Simulation summary

LuFe2 (P63/mmc) by r²SCAN -> imaginary part of the interband dielectric function at 0.5 eV 56, imaginary part of the interband dielectric function at 0.75 eV 51, imaginary part of the interband dielectric function at 1 eV 40, imaginary part of the interband dielectric function at 1.25 eV 24, imaginary part of the interband dielectric function at 1.5 eV 23, imaginary part of the interband dielectric function at 2 eV 22
Y4IrAg3 (R-3m) by r²SCAN -> imaginary part of the interband dielectric function at 3 eV 8.4, imaginary part of the interband dielectric function at 5 eV 7.7
Pd8AlGe2 (Immm) by r²SCAN -> imaginary part of the interband dielectric function at 0.5 eV 48, imaginary part of the interband dielectric function at 0.75 eV 38, imaginary part of the interband dielectric function at 1 eV 37, imaginary part of the interband dielectric function at 1.25 eV 34, imaginary part of the interband dielectric function at 1.5 eV 29, imaginary part of the interband dielectric function at 2 eV 21
MgNiAu6 (P4/mmm) by r²SCAN -> imaginary part of the interband dielectric function at 3 eV 8.8, imaginary part of the interband dielectric function at 5 eV 5.0
Ru2PdZn9 (P4/mmm) by r²SCAN -> imaginary part of the interband dielectric function at 0.5 eV 78, imaginary part of the interband dielectric function at 0.75 eV 48, imaginary part of the interband dielectric function at 1 eV 32, imaginary part of the interband dielectric function at 1.25 eV 23, imaginary part of the interband dielectric function at 1.5 eV 18, imaginary part of the interband dielectric function at 2 eV 14
SnSbSe3 (P21/m) by r2SCAN+rVV10 -> imaginary part of the interband dielectric function at 0.5 eV 15, imaginary part of the interband dielectric function at 0.75 eV 13, imaginary part of the interband dielectric function at 1 eV 8.5, imaginary part of the interband dielectric function at 1.25 eV 4.0, imaginary part of the interband dielectric function at 1.5 eV 4.5, imaginary part of the interband dielectric function at 2 eV 20
La4Al5Br2 (Cmmm) by r²SCAN -> imaginary part of the interband dielectric function at 3 eV 8.3, imaginary part of the interband dielectric function at 5 eV 7.6
Ca2MgCu4Si3 (P-4m2) by r²SCAN -> imaginary part of the interband dielectric function at 0.5 eV 56, imaginary part of the interband dielectric function at 0.75 eV 34, imaginary part of the interband dielectric function at 1 eV 22, imaginary part of the interband dielectric function at 1.25 eV 18, imaginary part of the interband dielectric function at 1.5 eV 16, imaginary part of the interband dielectric function at 2 eV 9.0
Ru2AlSi (P4/mmm) by r²SCAN -> imaginary part of the interband dielectric function at 0.5 eV 17, imaginary part of the interband dielectric function at 0.75 eV 4.4, imaginary part of the interband dielectric function at 1 eV 2.2, imaginary part of the interband dielectric function at 1.25 eV 1.5, imaginary part of the interband dielectric function at 1.5 eV 1.2, imaginary part of the interband dielectric function at 2 eV 3.6
HfTiMnRh (F-43m) by r²SCAN -> imaginary part of the interband dielectric function at 0.5 eV 62, imaginary part of the interband dielectric function at 0.75 eV 40, imaginary part of the interband dielectric function at 1 eV 31, imaginary part of the interband dielectric function at 1.25 eV 32, imaginary part of the interband dielectric function at 1.5 eV 35, imaginary part of the interband dielectric function at 2 eV 32
Cr3Ru (P4/mmm) by r²SCAN -> imaginary part of the interband dielectric function at 0.5 eV 58, imaginary part of the interband dielectric function at 0.75 eV 34, imaginary part of the interband dielectric function at 1 eV 27, imaginary part of the interband dielectric function at 1.25 eV 26, imaginary part of the interband dielectric function at 1.5 eV 28, imaginary part of the interband dielectric function at 2 eV 35
Ca2YMg3 (P4/mmm) by r²SCAN -> imaginary part of the interband dielectric function at 0.5 eV 53, imaginary part of the interband dielectric function at 0.75 eV 29, imaginary part of the interband dielectric function at 1 eV 19, imaginary part of the interband dielectric function at 1.25 eV 13, imaginary part of the interband dielectric function at 1.5 eV 12, imaginary part of the interband dielectric function at 2 eV 10
Sr3PtAu (Cmmm) by r²SCAN -> imaginary part of the interband dielectric function at 0.5 eV 50, imaginary part of the interband dielectric function at 0.75 eV 32, imaginary part of the interband dielectric function at 1 eV 26, imaginary part of the interband dielectric function at 1.25 eV 20, imaginary part of the interband dielectric function at 1.5 eV 16, imaginary part of the interband dielectric function at 2 eV 9.7
Mg2Pd3Ga (Cmmm) by r²SCAN -> imaginary part of the interband dielectric function at 0.5 eV 43, imaginary part of the interband dielectric function at 0.75 eV 16, imaginary part of the interband dielectric function at 1 eV 9.6, imaginary part of the interband dielectric function at 1.25 eV 5.6, imaginary part of the interband dielectric function at 1.5 eV 4.0, imaginary part of the interband dielectric function at 2 eV 5.2
Ti2Ni3Sn2 (R3m) by r²SCAN -> imaginary part of the interband dielectric function at 3 eV 20, imaginary part of the interband dielectric function at 5 eV 8.0
V3Fe3Al2 (R3m) by r²SCAN -> imaginary part of the interband dielectric function at 0.5 eV 3.4, imaginary part of the interband dielectric function at 0.75 eV 22, imaginary part of the interband dielectric function at 1 eV 34, imaginary part of the interband dielectric function at 1.25 eV 32, imaginary part of the interband dielectric function at 1.5 eV 38, imaginary part of the interband dielectric function at 2 eV 41